{"formula": "Pt1 V3 Zr2", "sg": "P63/mmc", "xc": "r2SCAN", "mean Bader basin volume (Zr) [Å³]": 15.1, "mean Bader basin volume (V) [Å³]": 14.8, "mean Bader basin volume (Pt) [Å³]": 25.5}
{"formula": "BaSrCdSb2", "sg": "Cmc21", "xc": "r2SCAN+rVV10", "quadrupole coupling size (Sr) [MHz]": 18.4, "highest NQR line (Sr) [MHz]": 3.05, "field gradient Vzz (Cd) [×10²¹ V/m²]": 4.34, "field gradient's asymmetry (Cd)": 0.84}
{"formula": "Ge3 Se1 Te4 Y8", "sg": "R-3m", "xc": "r2SCAN+rVV10", "field gradient Vzz (Ge) [×10²¹ V/m²]": -0.95, "field gradient's asymmetry (Ge)": 0.71, "quadrupole coupling size (Ge) [MHz]": 4.52, "highest NQR line (Ge) [MHz]": 0.722, "field gradient Vzz (Se) [×10²¹ V/m²]": 0.65, "field gradient's asymmetry (Se)": 0.00}
{"formula": "CrV3O8", "sg": "Cm", "xc": "r2SCAN+U", "other spins edge below the valence band top [eV]": 2.40, "other spins edge above the conduction band bottom [eV]": 0.86}